Calculated properties

amorphous mixed oxide of indium, gallium and zinc in the atomic proportions 1:2:1, O atom (bonded to 1 In and 2 Ga; 3.85 Å from the defect) at interstitial H (charge -1; as a hydroxyl; nearest metals Ga at 2.3 Å, In at 2.4 Å, Ga at 2.6 Å, Zn at 2.6 Å and In at 2.6 Å) by DFT-r2SCAN (remark: such values missed their lab check; a learned potential made the glass; metals trap two of the electrons, and in HSE06 such forms are almost never as stable as charge +1; includes a lasting rearrangement of the glass; the sign means little, as η is near 1) → ¹⁷O C_Q -5.14 MHz, EFG asymmetry parameter η 0.95
low-density amorphous structure of InGaZnO4 at 5.53 grams per cubic centimetre, O atom (bonded to 1 In, 1 Ga and 1 Zn at 1.85 to 2.08 Å), defect-free, quenched sample 4 by DFT-r2SCAN (remark: such values missed their lab check; a learned potential made the glass) → ¹⁷O C_Q 3.69 MHz, EFG asymmetry parameter η 0.67
amorphous mixed oxide of indium, gallium and zinc in the atomic proportions 1:3:2, O atom (bonded to 1 In, 1 Ga and 2 Zn; 2.93 Å from the defect) at an O vacancy holding one H (charge +1; as H on metal; the missing O was bonded to 1 In, 1 Ga and 1 Zn; nearest metals Zn at 1.7 Å, Ga at 2.0 Å, In at 2.6 Å, Ga at 3.1 Å and Ga at 3.2 Å) by DFT-r2SCAN (remark: such values missed their lab check; a learned potential made the glass) → ¹⁷O C_Q -2.40 MHz, EFG asymmetry parameter η 0.75
amorphous mixed oxide of indium, gallium and zinc in the atomic proportions 3:1:1, O atom (bonded to 2 In and 1 Ga; to 3 In and 1 Ga without the defect; 2.81 Å from the defect) at interstitial H (charge -1; as H on metal; nearest metals In at 2.0 Å, In at 2.0 Å, In at 2.8 Å, In at 2.9 Å and In at 3.0 Å) by LAK on r2SCAN geometries (remark: such values missed their lab check; a learned potential made the glass; usually not the lowest form at this charge; includes a lasting rearrangement of the glass) → ¹⁷O C_Q -1.55 MHz
Ga2O3 in the amorphous state, O atom (bonded to 3 Ga; 3.60 Å from the defect) at interstitial H (charge +1; as a hydroxyl; nearest metals Ga at 2.4 Å, Ga at 2.5 Å, Ga at 2.8 Å, Ga at 3.3 Å and Ga at 3.3 Å) by LAK on r2SCAN geometries (remark: such values missed their lab check; a learned potential made the glass; includes a lasting rearrangement of the glass) → ¹⁷O C_Q 5.08 MHz
amorphous mixed oxide of indium, gallium and zinc in the atomic proportions 2:1:2, O atom (bonded to 2 In and 2 Zn at 1.96 to 2.16 Å), defect-free, quenched sample 3 by LAK on r2SCAN geometries (remark: such values missed their lab check; a learned potential made the glass; the sign means little, as η is near 1) → ¹⁷O C_Q 2.62 MHz
amorphous mixed oxide of indium, gallium and zinc in the atomic proportions 3:1:2, O atom (bonded to 2 In, 1 Ga and 1 Zn; 3.68 Å from the defect) at interstitial H (charge +1; as a hydroxyl; nearest metals In at 2.6 Å, In at 2.6 Å, In at 2.7 Å, Ga at 2.8 Å and Ga at 2.9 Å) by HSE06 on r2SCAN geometries (remark: such values missed their lab check; a learned potential made the glass) → ¹⁷O C_Q 2.66 MHz
amorphous mixed oxide of indium, gallium and zinc in the atomic proportions 4:1:1, O atom (bonded to 2 Ga and 1 Zn at 1.81 to 1.95 Å), defect-free, quenched sample 2 by DFT-r2SCAN (remark: such values missed their lab check; a learned potential made the glass) → ¹⁷O C_Q 5.36 MHz, EFG asymmetry parameter η 0.12
amorphous In-Zn oxide (In:Zn = 2:1), O atom (bonded to 3 In and 1 Zn; 2.18 Å from the defect) at interstitial H (charge -1; as a hydroxyl; nearest metals Zn at 2.6 Å, In at 2.7 Å, In at 2.8 Å, Zn at 2.9 Å and In at 3.1 Å) by HSE06 on r2SCAN geometries (remark: such values missed their lab check; a learned potential made the glass; it may ionize in a larger cell; metals trap two of the electrons, and in HSE06 such forms are almost never as stable as charge +1) → ¹⁷O C_Q 4.13 MHz
amorphous In-Zn oxide (In:Zn = 1:3), O atom (bonded to 4 Zn at 1.93 to 2.04 Å), defect-free, quenched sample 2 by DFT-r2SCAN (remark: such values missed their lab check; a learned potential made the glass) → ¹⁷O C_Q -2.00 MHz, EFG asymmetry parameter η 0.45
amorphous mixed oxide of indium, gallium and zinc in the atomic proportions 10:1:1, O atom (bonded to 3 In; 3.20 Å from the defect) at an O vacancy (charge +2; the missing O was bonded to 2 In and 1 Zn; nearest metals In at 2.1 Å, Zn at 2.2 Å, In at 2.6 Å, In at 3.3 Å and In at 3.4 Å) by LAK on r2SCAN geometries (remark: such values missed their lab check; a learned potential made the glass) → ¹⁷O C_Q 4.71 MHz
amorphous InZnO_x (In/Zn = 1/2), O atom (bonded to 1 In and 3 Zn; 3.26 Å from the defect) at an O vacancy holding two H (charge 0; as two H on metals; the missing O was bonded to 2 In and 2 Zn; nearest metals Zn at 1.9 Å, In at 2.1 Å, In at 2.2 Å, Zn at 3.0 Å and Zn at 3.3 Å) by LAK on r2SCAN geometries (remark: such values missed their lab check; a learned potential made the glass) → ¹⁷O C_Q 1.76 MHz
amorphous InZnO_x (In/Zn = 1/1), O atom (bonded to 2 In and 2 Zn at 1.87 to 2.40 Å), defect-free, quenched sample 1 by HSE06 on r2SCAN geometries (remark: such values missed their lab check; a learned potential made the glass) → ¹⁷O C_Q -1.98 MHz
amorphous mixed oxide of indium, gallium and zinc in the atomic proportions 3:2:1, O atom (bonded to 3 In and 1 Zn; to 3 In without the defect; 2.90 Å from the defect) at an O vacancy (charge +2; the missing O was bonded to 3 In and 1 Ga; nearest metals Ga at 2.1 Å, In at 2.3 Å, In at 2.4 Å, In at 2.8 Å and Zn at 2.9 Å) by LAK on r2SCAN geometries (remark: such values missed their lab check; a learned potential made the glass; includes a lasting rearrangement of the glass) → ¹⁷O C_Q -1.48 MHz
amorphous mixed oxide of indium, gallium and zinc in the atomic proportions 1:1:2, O atom (bonded to 2 In and 2 Zn at 1.97 to 2.12 Å), defect-free, quenched sample 6 by LAK on r2SCAN geometries (remark: such values missed their lab check; a learned potential made the glass) → ¹⁷O C_Q 1.49 MHz
amorphous In-Ga oxide (In:Ga = 1:2), O atom (bonded to 2 In and 2 Ga; 3.73 Å from the defect) at interstitial H (charge +1; as a hydroxyl; nearest metals Ga at 2.4 Å, Ga at 2.4 Å, Ga at 2.7 Å, Ga at 2.8 Å and Ga at 3.0 Å) by LAK on r2SCAN geometries (remark: such values missed their lab check; a learned potential made the glass; includes a lasting rearrangement of the glass) → ¹⁷O C_Q 3.55 MHz